DFT results

Si₂GeP₃, two-dimensional (2D) nanosheet / r2SCAN meta-GGA (remark: doubtful: the result may have an error that comes from the set-up or the analysis) / electron affinity χ 3.95 eV
PtSnSe₄ in P3̄m1, Cl-on-Se substitution (Cl_Se) (next to 3 Pt), 1 in 16 / PET-MAD-S 1.6 (machine-learned potential) (remark: doubtful: it includes the strain energy of another functional's geometry) / substitutional energy 0.35 eV
ordered Sn₀.₆Ge₀.₄ in P4/mbm, (100)-oriented surface, 12.0 Å film / DFT (PBE) / specific surface energy 0.32 J m-2
Ti₂CN in R3̄m, (112̄0)-oriented surface, 4.5 Å film / DFT (PBEsol) / WF 3.92 eV
ordered Mg₀.₈Cd₀.₂O in Immm, (010)-oriented surface, 4.3 Å film / DFT-LDA / specific surface energy 0.96 J m-2
Mo₂W₂S₅Se₃ in P3m1, neutral vacancy on the Mo sublattice (V_Mo) (site 1 of 2), 36-atom cell / PBE+D3(BJ) / average outward relaxation of the first-neighbor shell around the defect 0.071 Å / maximum host-atom displacement 0.099 Å
ordered Cd₀.₅Hg₀.₅S in Pmn2₁, (100)-oriented surface, 4.2 Å film / r2SCAN meta-GGA / electron affinity χ 3.93 eV
GaS, two-dimensional (2D) nanosheet / DFT (PBE) / ionization energy 6.27 eV
Pb₃C₂Ge in P3m1, (112̄0)-oriented surface, 3.9 Å film / WC (remark: doubtful: it includes the strain energy of another functional's geometry) / specific surface energy 0.41 J m-2
B11 AgTi in P4/nmm / LAK / electronic density of states near the Fermi level (within about 0.4 eV) 0.489 states/eV per atom
ZnTi₂Si in Pmmm / DFT (PBEsol) / lowest Γ-point phonon frequency excluding acoustic modes (imaginary reported as negative) 138.2 cm^-1
LiSiNO in Pca2₁, (100)-oriented surface, 5.2 Å film / DFT (PBEsol) (remark: doubtful: it includes the strain energy of another functional's geometry) / specific surface energy 1.45 J m-2
β-Sn in I41/amd, (001) surface, 11.3 Å film / DFT (PBE) / specific surface energy 0.41 J m-2 [experimental value: Sn (I41/amd): mean surface energy 0.68 J/m² (at the melting point)]
MnTiSr₂O₆ in I4/m / DFT-LDA / lattice parameter a 5.363 Å / lattice parameter c 7.584 Å
cubic Cs3AlF6 in Fm-3m, neutral Cs vacancy (6-fold site), 40-atom cell / DFT (PBEsol) / total spin magnetic moment of the cell 1 Bohr magnetons / largest atomic spin magnetic moment 0.099 Bohr magnetons
ordered GaAs₀.₂Sb₀.₈ in Imm2 / DFT (PBE) / volume 28.7 Å3/atom